Calculated properties

compound  space group  case  theory  remark  result
MnCuZn2  P4/mmm  (110) surface, 7.7 Å film  LDA  -  density of states within about 0.2 eV of the Fermi level 0.645 states/eV per atom; spin polarisation near the Fermi level -33.89 %; largest spin moment on one atom 3.657 μB
GeTe  -  (100)-oriented film, about 12 Å thick, with Cd for the outermost Ge  revPBE  -  density of states within about 0.2 eV of the Fermi level 0.282 states/eV per atom
PtSn4  Ccce  (001) surface, 12.8 Å film  rev-vdW-DF2  -  density of states within about 0.2 eV of the Fermi level 0.470 states/eV per atom
SrIn2  -  (10-10)-oriented film, about 9 Å thick, with Mg for the outermost In  PBEsol  doubtful  density of states within about 0.2 eV of the Fermi level 0.730 states/eV per atom
Mn(001) surface  P4_132  4.4 Å film  PBE  doubtful  density of states within about 0.2 eV of the Fermi level 1.509 states/eV per atom
Cr3B4(100) surface  Immm  5.8 Å film  r²SCAN+rVV10  doubtful  density of states within about 0.2 eV of the Fermi level 0.689 states/eV per atom
hcp Fe(11-20) surface  P6_3/mmc  3.6 Å film  PBE  doubtful  density of states within about 0.2 eV of the Fermi level 1.938 states/eV per atom
ZrN  P63/mmc  (10-10) surface, 5.5 Å film  LDA  -  density of states within about 0.2 eV of the Fermi level 0.425 states/eV per atom
VGe2(0001) surface  P6_222  6.6 Å film  PBEsol  -  density of states within about 0.2 eV of the Fermi level 0.935 states/eV per atom; spin polarisation near the Fermi level 3.09 %; largest spin moment on one atom 1.155 μB
Ag  -  (001)-oriented film, about 10 Å thick  RPBE  -  density of states within about 0.2 eV of the Fermi level 0.260 states/eV per atom
CoAl2  -  (001)-oriented film, about 8 Å thick, with Ti for the outermost Al  r2SCAN  -  density of states within about 0.2 eV of the Fermi level 0.746 states/eV per atom; spin polarisation near the Fermi level 99.96 %; largest spin moment on one atom 1.099 μB
ScAgGe  -  (10-10)-oriented film, about 8 Å thick (on the ordered crystal's own axes), with Cd for the outermost Ag  LDA  -  density of states within about 0.2 eV of the Fermi level 0.703 states/eV per atom
B2 RuAl  Pm-3m  (110) surface, 12.6 Å film  LDA  -  density of states within about 0.2 eV of the Fermi level 0.922 states/eV per atom
Fe3NiB2  Fmm2  (110) surface, 5.4 Å film  PBEsol  -  density of states within about 0.2 eV of the Fermi level 0.786 states/eV per atom; spin polarisation near the Fermi level -39.68 %; largest spin moment on one atom 2.645 μB
corundum-type Ti2O3(0001) surface  -  9.3 Å film  PBE  -  density of states within about 0.2 eV of the Fermi level 1.029 states/eV per atom
LiAg  I41/amd  (001) surface, 7.5 Å film  PBE+D4  doubtful  density of states within about 0.2 eV of the Fermi level 0.261 states/eV per atom